First-principles data

| Crystal | Space group | Theory | Result |
|---|---|---|---|
| HgBeTe2 | I-42d | r2SCAN with spin-orbit coupling | r2SCAN overall share of valence-band-edge spins along a single axis 50 %; CBM spin splitting (r2SCAN) 5 meV; valence-band-edge valley splitting calculated with r²SCAN 0.000 meV |
| ZnCdTe2 | I-42d | r2SCAN with spin-orbit coupling | r2SCAN overall share of valence-band-edge spins along a single axis 50 %; CBM spin splitting (r2SCAN) 0.000 meV; linear-in-k spin-splitting parameter of the conduction band edge from r²SCAN 0.01 eV Å; Rashba contribution to the spin texture at the conduction band edge (r2SCAN) 0.00 %; valence-band-edge valley splitting calculated with r²SCAN 0.000 meV |